First-principles data

| Crystal | Symmetry | Method | Result |
|---|---|---|---|
| Ca2(OH)2BrCl | P3m1 | r2SCAN shifted to the HSE06 gap | refractive index for 589 nm light polarised normal to the c axis 1.74; refractive index n<sub>c</sub> at 589 nm 1.75 |
| orthorhombic Ba2 K1 Pa1 S5 | No. 71 | r2SCAN+rVV10 shifted to the HSE06 gap | RI at 589 nm (along a) 2.35; refractive index along the b axis at 589 nm 2.30; refractive index n<sub>c</sub> at 589 nm 2.40 |